Simulation summary

r²SCAN+rVV10 run on bare TiN(100), reaction [C4H3S]* + Ru(tmm)(CO)3 → [C4H3S]Ru(tmm)(CO)2* + CO (Ru(tmm)(CO)3 = tricarbonyl(trimethylenemethane)ruthenium) at a full inhibitor layer of thiophene (bound by thiophene → C4H3S* + ½ H2; 3.9 per nm²), 1.78 nm² cell (remark: not checked against measurements) finished: apparent activation energy relative to the separated reactants = 1.07 eV, activation barrier relative to the adsorbed state = 1.88 eV, energy change of reaction from isolated reactants to adsorbed products = 0.68 eV, reaction energy from the separated reactants to the separated products = 0.72 eV